Formula	Space group	Functional	Result
Ru2TiSi	Fm-3m	r²SCAN	averaged Ru self-IFC 267 N/m; averaged Ti self-IFC 231 N/m; averaged Si self-IFC 153 N/m
cubic YB₁₂ (yttrium dodecaboride)	Fm-3m	r²SCAN	averaged Y self-IFC 180 N/m; averaged B self-IFC 315 N/m
gamma-germanium(II) selenide	-	r2SCAN+rVV10	averaged Ge self-IFC 100 N/m; averaged Se self-IFC 100 N/m
GdSF	P4/nmm	r²SCAN	averaged Gd self-IFC 152 N/m; averaged S self-IFC 124 N/m; averaged F self-IFC 85 N/m
RbPrTe4	P4/nbm	r2SCAN+rVV10	averaged Rb self-IFC 27 N/m; averaged Pr self-IFC 105 N/m; averaged Te self-IFC 81 N/m
orthorhombic AlMgS₄Y	Imma	r²SCAN	averaged Y self-IFC 158 N/m; averaged Mg self-IFC 72 N/m; averaged Al self-IFC 166 N/m; averaged S self-IFC 122 N/m
monoclinic C₂H₁₀As₂N₂O₄	C2/c	r2SCAN+rVV10	averaged C self-IFC 848 N/m; averaged H self-IFC 225 N/m; averaged As self-IFC 409 N/m; averaged O self-IFC 211 N/m; averaged N self-IFC 899 N/m
orthorhombic BeKO₉P₃	P2₁2₁2₁	r²SCAN	averaged K self-IFC 31 N/m; averaged Be self-IFC 257 N/m; averaged P self-IFC 1061 N/m; averaged O self-IFC 411 N/m